4H-carborundum (space group P6₃mc), nitrogen–nitrogen complex (Nᵢ–Nᵢ), 4H polytype, charge -1, spin 1/2, about C1 symmetry, nucleus: Si with 4 C at 1.84 to 1.89 Å, 2.52 Å from the atom with the most spin
functional: DD-PBE0 on HSE06 geometries
remark: this charge is never the stable one
∫(ρ↑ − ρ↓) dV over the atom's Voronoi cell: 0.042 electrons

polar orthorhombic (Pca21) Hf0.5Zr0.5O2 with Mg on 3.12% of the cation sites and compensating vacancies on 1.56% of the O sites, clamped to the polar phase's (001) plane at -3% biaxial strain, in its own lowest orientation, one quasi-random Zr16Hf15MgO63 cell
functional: r2SCAN meta-GGA
remark: not checked against measurements
min(a_pc, b_pc, c_pc): 4.898 angstrom
intermediate pseudocubic lattice constant: 5.100 angstrom
max(a_pc, b_pc, c_pc): 5.316 angstrom

amorphous SiO₂ with 4.1 OH/nm², reaction O-H* + Hf(MeCp)2Me2 → O-Hf(MeCp)2Me* + CH4 (Hf(MeCp)2Me2 = dimethylbis(methylcyclopentadienyl)hafnium) at a full inhibitor layer of (dimethylamino)trimethylsilane (bound by SiMe3(NMe2) + H* → SiC3H9* + C2H7N; 2.8 per nm²), 1.45 nm² cell
functional: ωB97M-V//r2SCAN+rVV10
remark: not checked against measurements; from a constrained structure, not a true saddle; one patch of a glass that a learned potential made; the slab has a lower form
TS energy relative to separated reactants: 1.54 eV
activation barrier relative to the adsorbed state: 2.29 eV
shift of the transition-state energy by the inhibitor, inhibited less uninhibited surface, each at its best site: 2.00 eV

amorphous indium gallium zinc oxide with an atomic ratio of In:Ga:Zn = 1:1:2, Zn atom (bonded to 4 O; 3.00 Å from the defect) at interstitial H (charge +1; as a hydroxyl; nearest metals Zn at 2.5 Å, Zn at 2.6 Å, Zn at 2.6 Å, Zn at 2.9 Å and Zn at 3.0 Å)
functional: LAK on r2SCAN geometries
remark: such values missed their lab check; a learned potential made the glass; includes a lasting rearrangement of the glass
⁶⁷Zn quadrupolar coupling constant C_Q: -19.6 MHz